Simulation summary

Q: What does DFT (PBE) give for AuInSe2 (space group P3m1)?
A: The density is 6.564 g/cm³, the mean distance to the nearest neighbour is 2.614 Å, the lattice constant a is 4.372 Å and the mean distance from the Se site to its 4 nearest neighbours is 2.709 Å.

Task: estimate the DFT (PBE) result for AsGa₃Sb₂ (space group #44).
Answer: density 5.243 g/cm³, mean distance to the nearest neighbour 2.563 Å, lattice constant a 4.292 Å, lattice constant b 12.86 Å, lattice constant c 6.055 Å and mean distance from the Sb site to its 4 nearest neighbours 2.679 Å